Simulation summary

BaCa6O17As4 (R-3m, no. 166) was studied in DFT (r2SCAN), where its conduction-band density-of-states effective mass equals 0.49 m₀, its conduction band effective density of states N_c at 300 K equals 8.6e+18 cm^-3, its energy difference between the first and second conduction bands equals 1.47 eV, its effective mass (holes) equals 13 m₀, its m_dh* equals 25 m₀ and its valence-band effective DOS at 300 K equals 3.1e+21 cm^-3.
CdP6N12H4 (Cmce, no. 64) was studied in DFT (r2SCAN), where its enthalpy of formation equals -0.50 eV atom⁻¹.
LiAlP2S6 (C2/c) was studied in r2SCAN+rVV10, where its elastic tensor component C46 equals -2.1 GPa.
Within DFT (r2SCAN), Ga4Au4Mg5 (I4/m, no. 87) is found to have a mean atoms-in-molecules (AIM) charge on Mg of 1.57 e, a mean atoms-in-molecules (AIM) charge on Au of -2.08 e and a mean atoms-in-molecules (AIM) charge on Ga of 0.12 e.
Sn2Co3 (R-3m, no. 166) was studied in DFT (r2SCAN), where its bulk modulus K equals 112 GPa.
SnNp2F11 (Ibam, no. 72) was studied in r2SCAN+U, where its number of electrons in occupied 5p states per Sn atom equals 0.7, its occupied Sn 5p band center relative to the Fermi level equals -7.46 eV, its number of electrons in occupied 2p states per F atom equals 5.5 and its occupied F 2p band center relative to the Fermi level equals -5.39 eV.
Nb2AgBa3O9 (C2/m, no. 12) was studied in DFT (r2SCAN), where its average Bader volume of Ag equals 14.0 Å³, its average Bader volume of Ba equals 22.4 Å³, its average Bader volume of Nb equals 8.9 Å³ and its average Bader volume of O equals 13.2 Å³.
Within DFT (r2SCAN), RhNiB (C2/m, no. 12) is found to have a principal component of the electric field gradient at the boron site of -0.35 ×10²¹ V/m², an asymmetry parameter of the electric field gradient at B of 0.16, an unsigned quadrupole coupling constant (QCC) of B of 0.345 MHz and a highest ν_NQR(B) of 0.173 MHz.
Ag2Cu(NO3)4 (P-1) was studied in DFT (r2SCAN), where its conduction-band effective mass equals 42.00 m₀.
Within hybrid DFT (HSE06), Na2MnSiO7C (P21/m, no. 11) is found to have a calculated E_g^dir of 3.41 eV.
Cr3MnNa3S8 (R-3m, no. 166) was studied in DFT (r2SCAN), where its elastic tensor component C11 equals 139 GPa, its elastic tensor component C12 equals 32.2 GPa, its elastic tensor component C13 equals 26.7 GPa, its elastic tensor component C33 equals 77.1 GPa, its elastic tensor component C44 equals 26.5 GPa and its elastic tensor component C14 equals -8.9 GPa.
Within DFT (r2SCAN), GaMg2 (P-62c, no. 190) is found to have a plasma frequency of 4.10 eV, a Fermi velocity v_F (rms) of 6.56 ×10⁵ m/s, an electrical resistivity times electron MFP of 20.8 ×10⁻¹⁶ Ω m², a lowest plasma frequency ω_p of 3.53 eV, a maximum plasma frequency of 5.05 eV and a ρλ product along the best axis of 15.4 ×10⁻¹⁶ Ω m².
Within DFT (r2SCAN), SnZn8Au2 (C2/m, no. 12) is found to have an average Bader volume of Au of 22.7 Å³, an average Bader volume of Zn of 14.8 Å³ and an average Bader volume of Sn of 24.0 Å³.
Co2La3Si3 (P21/m, no. 11) was studied in DFT (r2SCAN), where its elastic tensor component C46 equals 1.4 GPa.
Within DFT (r2SCAN), ZnCu3Ir (P21/m, no. 11) is found to have an enthalpy of formation of 0.01 eV atom⁻¹.
PdRb2PoO6 (P-3m1, no. 164) was studied in r2SCAN shifted to the HSE06 gap, where its zero-frequency electronic refractive index equals 2.05, its ε_∞ equals 4.22, its n(589 nm) equals 2.16, its zero-frequency electronic birefringence Δn(0) equals 0.444, its refractive-index anisotropy at 589 nm equals 0.527 and its Abbe value equals 13.
Sc5AuIn4 (P4/mmm) was studied in DFT (r2SCAN), where its number of electrons in occupied 3d states per Sc atom equals 1.9, its occupied Sc 3d band center relative to the Fermi level equals -1.67 eV, its number of electrons in occupied 5d states per Au atom equals 9.6, its occupied Au 5d band center relative to the Fermi level equals -5.32 eV, its number of electrons in occupied 5s states per In atom equals 1.2 and its occupied In 5s band center relative to the Fermi level equals -5.93 eV.
Within DFT (r2SCAN), Ru3W (Pmm2, no. 25) is found to have an average Bader volume of W of 13.4 Å³ and an average Bader volume of Ru of 14.3 Å³.
Within DFT (r2SCAN), PtRh2RuLa8 (P2/m, no. 10) is found to have a resistivity × MFP, worst axis of 27.6 ×10⁻¹⁶ Ω m².
Within DFT (r2SCAN), CaIr2Si2 (P4/nmm) is found to have an Ir–Si nearest-neighbor distance of 2.41 Å and a Ca–Ir nearest-neighbor distance of 3.14 Å.
scheelite-type RuKO4 was studied in DFT (r2SCAN), where its unsigned quadrupole coupling constant (QCC) of Ru equals 142 MHz, its highest ν_NQR(Ru) equals 42.7 MHz, its principal component of the electric field gradient at the oxygen site equals 7.81 ×10²¹ V/m², its asymmetry parameter of the electric field gradient at O equals 0.91, its unsigned quadrupole coupling constant (QCC) of O equals 4.84 MHz and its highest ν_NQR(O) equals 1.30 MHz.
SnSbTe2 (P4/mmm) was studied in r2SCAN+rVV10, where its Im ε_inter at ħω = 0.5 eV equals 39, its Im ε_inter at ħω = 0.75 eV equals 36, its Im ε_inter at ħω = 1 eV equals 75, its Im ε_inter at ħω = 1.25 eV equals 75, its Im ε_inter at ħω = 1.5 eV equals 38 and its Im ε_inter at ħω = 2 eV equals 20.
Within DFT (r2SCAN), Zn4Ni5Ti (P4/mmm, no. 123) is found to have a volume of 11.9 Å3/atom.
Within DFT (r2SCAN), Sn4Ga3AgSr2 (P-4m2, no. 115) is found to have a color coordinate L* of 82, an a* (CIELAB colour) of 0.00, a colour coordinate b* of 1 and a CIELAB chroma C* of 1.